Compound  Space group  Case  Theory  ¹¹B quadrupolar coupling constant C<sub>Q</sub> [MHz]  Local spin population from Voronoi analysis [electrons]
cubic boron nitride  F-43m  Cu incorporated on the B sublattice, charge 0, spin 1, about C2v symmetry, nucleus: B with 4 N at 1.54 to 1.57 Å, 2.59 Å from the atom with the most spin, mean of 2 alike  r²SCAN on HSE06 geometries  -0.20  0.000